Simulation summary

With GGA-PBE, we obtain for alpha-cristobalite SiO2 (P41212) an energy relative to the P1 structure of -35.61 meV/atom.